First-principles data

[rev-vdW-DF2//r2SCAN+rVV10] clean Cu(111), reaction [C2H3O2]* + AlMe3 → Me* + [C2H3O2]AlMe2* (AlMe3 = trimethylaluminium) at a full inhibitor layer of acetic acid (bound by AcOH → C2H3O2* + ½ H2; 6.7 per nm²), 1.48 nm² surface unit cell (remark: not checked against measurements; the top may be a constrained point on the way into the layer): ΔE‡ relative to the separated reactants = 0.15 eV
[ωB97M-V//r2SCAN+rVV10] amorphous Si3N4 with 4.3×10¹⁴ cm⁻² NH2 and 4.3×10¹⁴ cm⁻² NH, reaction [C5H9O2]* + Ru(tmm)(CO)3 → [C5H9O2]Ru(tmm)(CO)2* + CO (Ru(tmm)(CO)3 = tricarbonyl(trimethylenemethane)ruthenium) at a full inhibitor layer of pivalic acid (bound by tBuCOOH + NH2* → C5H9O2* + NH3; 3.4 per nm²), less one molecule per cell,, 1.16 nm² surface unit cell (remark: not checked against measurements; its edge-sharing tetrahedra may be unusually reactive; one patch of a glass that a learned potential made; the slab has a lower form): ΔE‡ relative to the separated reactants = 0.90 eV, surface reaction barrier starting from the adsorbed state = 1.72 eV, ΔE, separated reactants → adsorbed products = 0.60 eV, E(separated products) − E(separated reactants) = 0.62 eV